{"compound": "MgY2O4", "space_group": "#63", "method": "vdW-DF-cx", "heat of formation [eV atom⁻¹]": -3.44}
{"compound": "copper(II) oxide (CuO)", "space_group": "#131", "method": "LDA", "heat of formation [eV atom⁻¹]": -0.81, "observed": "CuO (C2/c): formation enthalpy -157.32 kJ/mol (298 K)"}
{"compound": "SrLaBiS", "space_group": "#160", "method": "HSE", "heat of formation [eV atom⁻¹]": -1.69}
{"compound": "AcKSe2", "space_group": "#166", "method": "r²SCAN", "heat of formation [eV atom⁻¹]": -2.11}
{"compound": "Sn2Sb2STe4", "space_group": "P-3m1", "method": "rVV10", "heat of formation [eV atom⁻¹]": -0.26}
{"compound": "ScLaAl2Si2", "space_group": "#164", "method": "r²SCAN", "heat of formation [eV atom⁻¹]": -0.59}
{"compound": "Si2Se3S", "space_group": "#5", "method": "LAK", "remark": "doubtful: it includes the strain energy of another functional's geometry", "heat of formation [eV atom⁻¹]": -0.53}
{"compound": "CaPd2Ga3", "space_group": "P6/mmm", "method": "r²SCAN", "heat of formation [eV atom⁻¹]": -0.68}
{"compound": "Zr3Mo", "space_group": "#129", "method": "MACE-MPA-0 (machine-learned potential)", "heat of formation [eV atom⁻¹]": 0.03}
{"compound": "PbTiF6", "space_group": "Fm-3m", "method": "GGA-PBEsol", "heat of formation [eV atom⁻¹]": -3.04}
{"compound": "Cd5SSe2Te2", "space_group": "#107", "method": "vdW-DF-C09", "heat of formation [eV atom⁻¹]": -0.41}
{"compound": "CrAu3", "space_group": "#221", "method": "PET-OMat-S (machine-learned potential)", "heat of formation [eV atom⁻¹]": 0.04}
{"compound": "ScRuNiAl", "space_group": "#216", "method": "r2SCAN+rVV10", "heat of formation [eV atom⁻¹]": -0.67}
{"compound": "TiPdZn2", "space_group": "F-43m", "method": "LAK", "heat of formation [eV atom⁻¹]": -0.34}
{"compound": "Na2CaSnSTe3", "space_group": "Cm", "method": "r²SCAN", "heat of formation [eV atom⁻¹]": -0.99}
{"compound": "GeSiC", "space_group": "P-3m1", "method": "HSE", "heat of formation [eV atom⁻¹]": 0.54}
{"compound": "Mg2SnTe3", "space_group": "P-3m1", "method": "GGA-PBEsol", "heat of formation [eV atom⁻¹]": -0.63}
{"compound": "TaNbAs2", "space_group": "#7", "method": "MS-B86bl", "heat of formation [eV atom⁻¹]": -0.65}
{"compound": "beta-molybdenum diboride", "method": "PET-OMat-S (machine-learned potential)", "heat of formation [eV atom⁻¹]": -0.44, "observed": "MoB2 (hexagonal, P6/mmm): formation enthalpy -96.2 kJ/mol (298 K)"}
{"compound": "Cs3BS3", "space_group": "#176", "method": "r2SCAN+D3(BJ)", "heat of formation [eV atom⁻¹]": -1.26}
{"compound": "NaGaGeS4", "space_group": "#82", "method": "SCAN", "heat of formation [eV atom⁻¹]": -0.81}
{"compound": "zinc silicate phase II", "method": "rMS-RPBEl", "remark": "doubtful: it includes the strain energy of another functional's geometry", "heat of formation [eV atom⁻¹]": -1.85, "observed": "Zn2SiO4 (R-3): formation enthalpy -1636.7 kJ/mol (298 K)"}
{"compound": "Ru2IrZn6Pd3", "space_group": "#65", "method": "r²SCAN", "heat of formation [eV atom⁻¹]": -0.30}
{"compound": "KHgBiBr3Cl3", "space_group": "P1", "method": "r2SCAN+D4", "remark": "doubtful: it includes the strain energy of another functional's geometry", "heat of formation [eV atom⁻¹]": -1.25}